DFT results

amorphous InGaZnO4, Zn atom (bonded to 4 O; 2.97 Å from the defect) at an O vacancy holding two H (charge +2; as one H on metal and a hydroxyl; the missing O was bonded to 1 In, 1 Ga and 1 Zn; nearest metals Ga at 1.8 Å, In at 2.4 Å, Zn at 2.5 Å, Zn at 3.0 Å and Ga at 3.6 Å) by r2SCAN meta-GGA (remark: such values missed their lab check; a learned potential made the glass) → C_Q (e²qQ/h) of ⁶⁷Zn 20.8 MHz, quadrupole asymmetry parameter η 0.60
In-Ga-Zn oxide (amorphous, 1:3:6 metal atomic ratio), Zn atom (bonded to 4 O at 1.92 to 2.00 Å), pristine structure from quench run 1 by HSE06 on r2SCAN geometries (remark: such values missed their lab check; a learned potential made the glass; the sign means little, as η is near 1) → C_Q (e²qQ/h) of ⁶⁷Zn -11.1 MHz
In-Ga-Zn oxide (amorphous, 1:1:2 metal atomic ratio), Zn atom (bonded to 4 O; 3.95 Å from the defect) at an O vacancy (charge +2; the missing O was bonded to 3 In and 1 Zn; nearest metals In at 2.1 Å, In at 2.2 Å, Zn at 2.4 Å, In at 2.8 Å and Zn at 3.5 Å) by HSE06 on r2SCAN geometries (remark: such values missed their lab check; a learned potential made the glass; includes a lasting rearrangement of the glass) → C_Q (e²qQ/h) of ⁶⁷Zn 19.3 MHz
In-Ga-Zn oxide (amorphous, 3:1:2 metal atomic ratio), Zn atom (bonded to 4 O; 2.79 Å from the defect) at interstitial H (charge -1; as a hydroxyl; nearest metals In at 2.4 Å, In at 2.5 Å, Ga at 2.6 Å, Zn at 2.7 Å and Zn at 2.8 Å) by r2SCAN meta-GGA (remark: such values missed their lab check; a learned potential made the glass; metals trap two of the electrons, and in HSE06 such forms are almost never as stable as charge +1) → C_Q (e²qQ/h) of ⁶⁷Zn -21.2 MHz, quadrupole asymmetry parameter η 0.21